Calculations on Pd5Pt4 in C2/m with DFT-r2SCAN yield a mean bond length between the Pt site and its 12 nearest neighbours of 2.774 angstrom.

With PET-OMat-S (machine-learned potential), we obtain for HgFe₈ in I4/mmm, #139 a min. optical phonon freq. at Γ (imag. as negative) of 73.93 cm⁻¹.

Calculations on copper(II) molybdate (CuMoO₄) in Cmcm, #63 with HSE03 yield a computed bandgap energy of 3.17 eV.

With rev-vdW-DF2, we obtain for TiBr₂I₂ in Cmmm, #65 (shear strain of +1.8% between the [001] and [100] directions) a computed bandgap energy of 0.20 eV.

With DFT (LDA), we obtain for L12 Co₃V (+3% biaxial strain parallel to (111), zero out-of-plane strain) a density of states within about 0.2 eV of the Fermi energy of 0.891 states/eV per atom, a mean carrier speed at the Fermi energy of 2.712 10⁵ m/s, a strain energy E_s of 39.68 meV/atom and a mean in-plane stress σ_∥ (positive = tensile) of 19.05 GPa.

With DFT-HSE06, we obtain for anti-CdI2-type dititanium monoxide (shear strain of +6.75% between the [0001] and [1-100] directions) a density of states within about 0.2 eV of the Fermi energy of 0.240 states/eV per atom and a mean carrier speed at the Fermi energy of 5.705 10⁵ m/s.

Calculations on Zn₅Au in P4/mmm, #123 with PET-MAD-S 1.6 (machine-learned potential) yield a polycrystalline shear modulus in the Voigt-Reuss-Hill approximation of 7.29 GPa, an aggregate Young's modulus Y (VRH) of 21.25 GPa, a total-energy difference E − E_Cmmm of 52.13 meV/atom and a Hill-averaged Poisson ratio of 0.457.

With RS-DDH, we obtain for carbon dioxide (CO₂) in R-3c, #167 (under an applied pressure of 2 GPa) a computed bandgap energy of 11.47 eV.

With DFT (LDA), we obtain for VNa₂S₂F in C2/m, #12 a density of states within about 0.4 eV of the Fermi energy of 0.459 states/eV per atom and a maximum atom-resolved spin moment of 1.220 μ_B.

With DFT-r2SCAN, we obtain for Cs2TiF2Br4 in C2/m a strong optical absorption onset E_onset at 10 μm⁻¹ of 2.307 eV, a reflectance (589 nm) of 14.22 %, a n(589 nm) of 2.209, an extinction coefficient κ (λ = 589 nm) of 0.064, a n(193 nm) of 1.615 and an extinction coefficient κ (λ = 193 nm) of 0.956.

Calculations on La₄SbP₂S in P2/m, #10 with DFT (LDA) yield a volume per atom of 27.5 A^3/atom.

Calculations on Ru2In3Pb in Fmmm with DFT-PBEsol yield a computed bandgap energy of 0.00 eV.

Calculations on Al₂Co₂AuFeTi₂ in P-4m2, #115 (ε_biax = +0.75% in the (001) plane) with DFT-PBEsol yield a net magnetization of 0.00 μB/atom.

Calculations on W2RuPt in P4/mmm with DFT-PBEsol yield a mean carrier speed at the Fermi energy of 6.299 10⁵ m/s, a polycrystalline shear modulus in the Voigt-Reuss-Hill approximation of 183.0 GPa, an aggregate Young's modulus Y (VRH) of 464.5 GPa, a C11 of 478.0 GPa, a C12 of 300.6 GPa and a C13 of 227.2 GPa.

Calculations on TiAg₄GeSe₂Te₄ in Cm, #8 with PET-MAD-S 1.6 (machine-learned potential) yield a bulk modulus B of 45 GPa.

Calculations on B₈P₆SbAs in Amm2, #38 (under uniaxial strain of -2.4% in the [001] direction) with GFN1-xTB (tight binding) yield a volume per atom of 12.5 A^3/atom.